First-principles data

r2SCAN+SOC gives a (001)-oriented tetragonal ThCl4 surface (I41/a, No. 88) (film thickness 12.8 Å) a specific surface energy of 0.27 J m-2.
r2SCAN+D4 predicts that a (100)-oriented orthorhombic BaZnOS surface (Pca21, No. 29) (film thickness 15.6 Å) has a specific surface energy of 0.52 J m-2.
r2SCAN gives a (101)-oriented tetragonal Nb3B2 surface (P4/mbm, No. 127) (film thickness 5.8 Å) a specific surface energy of 3.46 J m-2.
r2SCAN gives a (11-20)-oriented ζ-V4C3 surface (film thickness 7.2 Å) a specific surface energy of 3.41 J m-2.
vdW-DF3-opt2 predicts that a (110)-oriented tetragonal SrCa2Zn3 surface (P4/mmm, No. 123) (film thickness 7.8 Å) (remark: doubtful: it includes the strain energy of another functional's geometry) has a specific surface energy of 0.74 J m-2.
PBEsol predicts that a (010)-oriented orthorhombic Hf4O surface (Fdd2, No. 43) (film thickness 13.9 Å) has a specific surface energy of 2.61 J m-2.
r2SCAN predicts that the (100) surface of Ni6SiS2 (I4mm) (5.2 Å film) has a specific surface energy of 1.51 J m-2.
HISS gives the (010) surface of Pd5Sn (Cmmm) (11.4 Å film) (remark: doubtful: it includes the strain energy of another functional's geometry) a specific surface energy of 1.42 J m-2.
HSE06 predicts that the (10-11) surface of hcp Ru (P63/mmc) (6.1 Å film) (remark: doubtful: it includes the strain energy of another functional's geometry) has a specific surface energy of 3.41 J m-2.
PET-MAD-S 1.6 (machine-learned potential) predicts that a (100)-oriented tetragonal BaGa4 surface (I4/mmm, No. 139) (film thickness 13.6 Å) has a specific surface energy of 0.77 J m-2.
PBEsol predicts that a (100)-oriented orthorhombic SrO2 surface (Immm, No. 71) (film thickness 14.7 Å) has a specific surface energy of 0.83 J m-2.
PBEsol gives a (010)-oriented orthorhombic SrCaPdGa surface (Amm2, No. 38) (film thickness 10.9 Å) a specific surface energy of 0.77 J m-2.